First-principles data

OH on Sb's site in free-standing monolayer antimonene (buckled honeycomb) by HSE06 (remark: depends on the cell's size; not checked against measurements) → formation energy when neutral (from O2 gas, H2 gas and solid Sb) -0.82 eV, formation energy when neutral (with Sb from the monolayer itself and the rest from the elements) -0.76 eV
Ni on W's site beside a vacancy of S in free-standing monolayer 2H-WS2 by rev-vdW-DF2 (remark: not checked against measurements) → formation energy when neutral (from fcc Ni, bcc W and α-S) 5.64 eV
C on N's site beside a vacancy of N in free-standing monolayer h-BN by HSE06 (remark: a lower bound, as the guest's own compounds aren't counted; not checked against measurements) → formation energy when neutral (B-rich, with C from graphite) 4.75 eV, formation energy when neutral (N-rich, with C from graphite) 10.09 eV
an adatom of Cr on free-standing monolayer InSe by rev-vdW-DF2 (remark: not checked against measurements) → formation energy when neutral (from bcc Cr) 2.66 eV
an adatom of I on free-standing monolayer 2H-MoSe2 by HSE06 (remark: not checked against measurements) → formation energy when neutral (from solid I) 0.77 eV
4% biaxially tensile-strained free-standing ML 2H-MoS2 containing one C_S defect by HSE06 (remark: a lower bound, as the guest's own compounds aren't counted; not checked against measurements) → formation energy when neutral (Mo-rich, with C from graphite) 2.47 eV, formation energy when neutral (S-rich, with C from graphite) 3.86 eV
scandium atom replacing selenium in a free-standing 2H-WSe2 monolayer by HSE06 (remark: not checked against measurements) → formation energy when neutral (from hcp Sc and solid Se) 2.23 eV
an adatom of Pd on free-standing monolayer 1T-ZrSe2 by r2SCAN+rVV10 (remark: not checked against measurements) → formation energy when neutral (from fcc Pd) 0.53 eV